Computed values

When SnMg4Te5 (Immm) is calculated with r2SCAN meta-GGA, the cell length a is 4.256 Å, the b is 6.090 Å, the unit cell dimension c is 21.36 Å, the mass per unit volume is 5.121 g cm⁻³ and the mean nearest-neighbour (NN) spacing is 2.983 Å.
We ran r2SCAN meta-GGA on GaNb2C MAX phase (biaxially strained by -1.5% in the (0001) plane) and found that its cell length a is 3.091 Å, its unit cell dimension c is 13.75 Å, its mass per unit volume is 7.813 g cm⁻³, its mean nearest-neighbour (NN) spacing is 2.339 Å, its shortest C–neighbor distance in the first coordination shell is 2.176 Å and its first-shell C bond distance (max.) is 2.176 Å. When unstrained GaNb2C (H phase (Cr2AlC type), P63/mmc) is measured, a = 3.13 Å. When unstrained GaNb2C (P63/mmc) is measured, the density is 7.73 g/cm³.